a free-standing (100) film of 6 cation layers cut from body-centred tetragonal (P42/mnm) GaN (indexed on a 5.5 × 5.5 × 3.2 Å cell, 2×1 cell, with 4 H2O taken up on each face per 35 Å² cell) was studied in one-shot HSE06 on r²SCAN+rVV10 orbitals and geometries (remark: not checked against measurements), where its 0 K formation energy E$_{form}$ relative to wurtzite bulk (P63mc) and H$_{2}$O(g) equals -98.3 meV per cation and its ΔE$_{parent}$−wz with bulk wurtzite (P63mc) as reference equals 104.0 meV per cation.